crystal  system  method  nearest-neighbour distance from the molecule's N to surface Ti [angstrom]  nearest-neighbour distance from the molecule's Ru to surface N [angstrom]  z-position of the precursor Ru relative to the top heavy atom of the undisturbed layer [angstrom]  Q_Bader(adsorbate) [e]
pristine (100) surface of TiN  (ethylcyclopentadienyl)(pyrrolyl)ruthenium adsorbed on a full inhibitor layer of bis(dimethylamino)dimethylsilane (bound by SiMe2(NMe2)2 → SiC4H12N* + C2H6N*; 1.1 per nm²), less one molecule per cell,, 1.78 nm² cell  r²SCAN+rVV10  2.21  2.04  -1.0  -0.67